{"compound": "gas-phase dissociative ionization e⁻ + SnEtCl → SnCl + C2H5⁺ + 2 e⁻", "method": "r²SCAN-D4//ωB97X-D3(BJ)", "remark": "not checked against measurements", "thermochemical threshold energy at 0 K [eV]": 10.23}
{"compound": "ScIr3B4", "space_group": "#176", "system": "structure optimized with r2SCAN", "method": "r²SCAN+SOC", "product ρλ of resistivity and mean free path (constant mean free path, along a) [×10⁻¹⁶ Ω m²]": 81.6, "product ρλ of resistivity and mean free path (constant mean free path, along c) [×10⁻¹⁶ Ω m²]": 51.9, "product ρλ of resistivity and mean free path (constant mean free path, from the conductivity's mean over directions) [×10⁻¹⁶ Ω m²]": 68.5}
{"compound": "Re at the Mo(110)/α-Al2O3(0001) coincidence interface with Al-terminated α-Al2O3", "system": "Γ = 1/0.77 atoms/nm², 11:4 interface supercell, twisted by 7.1°, Al2O3 lattice strained 2.4% and -3.9%", "method": "DFT (r2SCAN)", "remark": "this method missed its lab check; an idealized interface, with no sites tried inside the Al2O3; the cell's two interfaces act on each other across the thin layer", "Rice-Wang change in the work of separation per solute atom (negative if embrittling) (solute on the Mo fracture surface) [eV]": 0.17, "change in the work of separation per area (solute on the Mo fracture surface) [J/m²]": 0.04}
{"compound": "amorphous InGa3Zn2O8 capped with amorphous HfO2", "system": "O atom (bonded to 2 Ga at 1.90 to 2.06 Å, 1 Hf at 2.17 Å and 1 In at 2.29 Å; 0.9 Å into the amorphous InGa3Zn2O8 from the interface) in a stack", "method": "r²SCAN ΔSCF on HSE06 geometries", "remark": "atoms' shifts narrowly missed their lab check; one small model of the interface", "core-level O 1s binding-energy shift (relative to the mean line inside the amorphous InGa3Zn2O8) [eV]": 0.36}
{"compound": "dissociative electron ionisation of an isolated CH2(SiCl3)2 molecule giving neutral SiCl3CH2SiCl2, Cl⁺ and 2 outgoing electrons", "system": "parent molecule: bis(trichlorosilyl)methane", "method": "CCSD(T)//ωB97X-D3(BJ)", "remark": "not checked against measurements", "thermochemical threshold energy at 0 K [eV]": 17.68}
{"compound": "gas-phase reaction TaF3Cl2 → TaF2Cl2 + F", "method": "ωB97M(2)//PBE0-D3(BJ)", "bond dissociation enthalpy at 298 K [kJ/mol]": 551.1}
{"compound": "H-loss channel forming SiHBr2⁻ in DEA to gaseous SiH2Br2", "method": "r²SCAN-D4//ωB97X-D3(BJ)", "remark": "not checked against measurements", "thermochemical threshold energy at 0 K [eV]": 1.23}
{"compound": "3-atom Ta cluster on a free-standing MoS2 monolayer with 1/16 of the top-layer S atoms removed", "method": "r²SCAN+rVV10", "remark": "this method missed its lab check; reactions weren't searched for, so a lower one may exist", "energy of a form that breaks surface bonds, relative to the lowest intact form [eV]": -2.84}
{"compound": "2H-AlN", "system": "C_N, charge 0, spin 1/2, about Cs symmetry, nucleus: N with 4 Al at 1.89 to 1.92 Å, 3.08 Å from the atom with the most spin", "method": "hybrid DFT (HSE06)", "isotropic ¹⁴N hyperfine coupling a [MHz]": 7.61, "axial ¹⁴N hyperfine coupling b (A∥ = a + 2b) [MHz]": 3.36, "quadrupole coupling eQVzz/h of ¹⁴N [MHz]": 0.46, "field-gradient asymmetry η": 0.33, "net spin on the atom (in its Voronoi cell) [electrons]": 0.061, "net s spin on the atom (in its PAW sphere) [electrons]": 0.003}
{"compound": "a-InGaZnO4 cooled at a rate of 3 × 10¹² K/s", "system": "O atom (bonded to 1 Ga and 2 Zn; to 2 Ga and 2 Zn without the defect; 2.97 Å from the defect) at interstitial H (charge +1; as a hydroxyl; nearest metals In at 2.6 Å, Zn at 2.6 Å, In at 2.6 Å, Ga at 2.7 Å and Zn at 2.9 Å)", "method": "LAK on r²SCAN geometries", "remark": "such values missed their lab check; a learned potential made the glass; includes a lasting rearrangement of the glass", "quadrupole coupling C_Q of ¹⁷O [MHz]": 2.85}
{"compound": "clean tungsten (110) surface", "system": "TaCl5 adsorbed on a full inhibitor layer of aniline (bound by aniline → C6H6N* + ½ H2; 2.0 per nm²), less one molecule per cell,, slab cell with a surface area of 1.48 nm²", "method": "rev-vdW-DF2//r²SCAN+rVV10", "remark": "not checked against measurements", "molecular adsorption energy (negative if bound) [eV]": -4.40}
{"compound": "Cl on O's site in amorphous In-Ga-Zn oxide (In:Ga:Zn = 1:2:1)", "system": "at an O site originally bonded to Ga at 1.86 Å, In at 2.06 Å, In at 2.16 Å, Fermi level at the conduction band minimum, against ½Cl2 and ½O2", "method": "hybrid DFT (HSE06)", "remark": "a learned potential made the glass; not checked against measurements; one site in one model; may include the glass's own relaxation", "formation energy (charge +1) [eV]": 1.96}